Calculated properties

## monoclinic O$_2$Zr in P2$_1$/c, Mg substituting for Zr complexed with Ti substituting for Zr, charge -1, spin 1/2, about C1 symmetry, nucleus: O with 3 Zr at 2.06 to 2.22 Å, 2.62 Å from the atom with the most spin
HSE06 hybrid DFT results
remark: this charge is never the stable one; the sign means little, as η is near 1
quadrupole coupling eQVzz/h of ¹⁷O: -1.44 MHz
field-gradient asymmetry η: 0.90

## a-SiO_x with x = 1.5 (simulation cell: Si$_{44}$O$_{66}$), reaction Si-O + NH3 → Si-NH2 + H-O of one molecule with one Si-O bond, at one 1.63 Å bond picked as typical, with the attacked Si bonded to 4 O, and the leaving O to 2 Si at an angle of 156° to the bond
PBE0-D3(BJ) on r²SCAN+rVV10 geometries results
remark: barely checked against measurements; the glass is a bond-switching model; probably about 0.2 eV too low, to judge by coupled cluster on molecules
transition-state energy (relative to the free gas and the empty glass): 1.69 eV
activation barrier (from the molecule's lowest state beside the bond): 2.04 eV

## amorphous GaZnO_x (Ga/Zn = 1/5), O atom (bonded to 4 Zn; 3.32 Å from the defect) at interstitial H (charge -1; as a hydroxyl; nearest metals Zn at 2.3 Å, Zn at 2.3 Å, Zn at 2.4 Å, Zn at 2.6 Å and Zn at 2.9 Å)
r2SCAN meta-GGA results
remark: such values missed their lab check; a learned potential made the glass; it may ionize in a larger cell; metals trap two of the electrons, and in HSE06 such forms are almost never as stable as charge +1; includes a lasting rearrangement of the glass
quadrupole coupling C_Q of ¹⁷O: 1.79 MHz
field-gradient asymmetry η: 0.49

## amorphous multicomponent oxide with In, Ga and Zn cations in a mole ratio of 1:3:6, In atom (bonded to 5 O; 3.19 Å from the defect) at interstitial H (charge -1; as a hydroxyl; nearest metals Zn at 2.6 Å, Zn at 2.7 Å, Zn at 2.9 Å, Ga at 3.0 Å and In at 3.2 Å)
r2SCAN meta-GGA results
remark: such values missed their lab check, which had only other elements; a learned potential made the glass; it may ionize in a larger cell; metals trap two of the electrons, and in HSE06 such forms are almost never as stable as charge +1; the sign means little, as η is near 1
quadrupole coupling C_Q of ¹¹⁵In: 122 MHz
field-gradient asymmetry η: 0.93

## CTa$_2$ in P$\bar{3}$m1, O in an interstitial position, most stable site, O next to 4 Ta
r2SCAN meta-GGA results
Bader charge of O: -1.34 e
Bader volume of O: 8.4 Å³

## 4H-CSi, Ga substituting for Si complexed with a Si vacancy, on the hexagonal site of Si and the hexagonal site of Si, net spin 1 μB at charge 0 and 2 μB at charge -1, in a metastable form at charge -1
DD-r²SCAN + one-dimensional multiphonon theory with HSE06 coupling results
remark: the same atoms are lower as another defect; may be a broken-symmetry spin state; the spin is unsure; the pair isn't bound at some charges; other routes probably dominate; such values missed their lab check badly, and real capture can be far faster
direct multiphonon capture cross-section at 300 K (hole capture at charge -1): 2.8e-15 cm²

## amorphous In-Ga oxide (In:Ga = 1:2), In atom (neighbours O at 2.06, 2.07 and 2.10 Å; H at 1.72 Å; nearest metal Ga at 2.89 Å; 1.72 Å from the defect) at interstitial H (charge -1; as H on metal; nearest metals In at 1.7 Å, In at 2.3 Å, Ga at 3.0 Å, In at 3.1 Å and Ga at 3.1 Å)
HSE06 ΔSCF on r²SCAN geometries results
remark: not checked against measurements; a learned potential made the glass; usually not the lowest form at this charge; without the cell's charged background, about 0.2 eV higher per unit of positive charge
core-level In 3d binding-energy shift (relative to its element's mean in the defect-free film): 0.19 eV

## polar orthorhombic (Pca21) ZrO2 with Ga on 6.25% of the cation sites and compensating vacancies on 1.56% of the O sites, (001) film at -3% biaxial strain, one quasi-random Zr30Ga2O63 cell, uniform polarization reversal with the polar and spacer layers swapping roles
r²SCAN+rVV10 results
remark: not checked against measurements
switching barrier: 41.9 meV per formula unit
energy of the reversed state relative to the start, with the dopants left in place: 33.6 meV per formula unit
spontaneous polarization (half the charge switched along c): 52.6 μC/cm²

## H$_2$O$_2$ + Al(OH)$_2$(NHAlF$_2$(H$_2$O))(H$_2$O) = AlF$_2$(OOH)(H$_2$O) + Al(OH)$_2$(NH$_2$)(H$_2$O) (aqueous, left to right), undissociated molecules at 1 mol/L in pure water, no explicit solvent
ωB97M-V/SMD//B3LYP-D4 results
remark: checked against only a few measurements
Gibbs energy of reaction at 25 °C: -11.8 kJ/mol
electronic energy of reaction: -2.8 kJ/mol

## Si, Au at a substitutional site complexed with In at a substitutional site, charge -1, spin 1/2, about Cs symmetry, nucleus: Si with 4 Si at 2.32 to 2.36 Å, 4.7 Å from the atom with the most spin, mean of 2 alike
r²SCAN on HSE06 geometries results
net spin on the atom (in its Voronoi cell): 0.018 electrons

## bare NiSi(010), in the setting Pnma, whose b is the shortest axis, C atom (bonded to 2 H and 2 C; one of 2 alike) of intact adsorbed BuSH, coverage 0.89 per nm²
r²SCAN+rVV10 results
remark: the thin slab distorts; the surface is metastable, as it has a lower form; at best metastable, as a reacted form is lower
bond length C-H: 1.10 Å
shortest bond length C-C: 1.52 Å
longest bond length C-C: 1.53 Å
height above the adsorbate-free surface's top heavy atom: 3.6 Å

## HfO$_2$($\bar{1}$11) (monoclinic, hydroxylated, 2.3 terminal OH + 2.3 bridging OH + 2.3 H$_2$O per nm²), surface O atom (bonded to H and Hf, and to In of the adsorbate; level with the adsorbate-free surface's top heavy atom) beside the adsorbed product of the step O-H* + InMe3 → O-InMe2* + CH4, coverage 0.76 per nm²
r²SCAN+rVV10 results
remark: the product may have lower forms
bond length O-H: 0.97 Å
bond length O-Hf: 2.16 Å
bond length O-In (to the adsorbate): 2.14 Å

## gaseous Sn(O)H, name: hydridooxotin
binary-encounter-Bethe (BEB) theory on G0W0 levels//ωB97X-D3(BJ) results
remark: this method missed its lab check
peak total electron-impact ionization cross section: 6.30 Å²

## initially bare α-MoO$_3$(010) slab carrying 3.1 adsorbed HBr per nm², 1.29 nm² cell
r²SCAN+rVV10 results
remark: a rebuilt layer, which a real surface needn't reach; the slab may be too thin
highest occupied level of the slab's upper half (relative to vacuum): -6.72 eV
lowest unoccupied level of the slab's upper half (relative to vacuum): -6.41 eV

## Rh in Fm$\bar{3}$m, random substitution of rhodium by indium, 2.9 per 100 lattice sites
DFT (PBEsol) results
root-mean-square displacement of the atoms from their lattice sites: 0.04 Å
largest principal strain against the perfect crystal at equal volume (in any cell, uncertain by up to 2 points): 0.1 %

## the aqueous equilibrium [Sc(H2O)7]³⁺ + Br⁻ ⇌ [ScBr(H2O)5]²⁺ + 2 H2O
DLPNO-CCSD(T)/CBS//B3LYP-D4 plus ωB97M-V/SMD solvation with no outer waters results
remark: the same calculation in ωB97M-V/SMD missed its lab check; the method's mean absolute error on like measurements is 9.5 log units
log10 of the binding constant at 25 °C: 7.4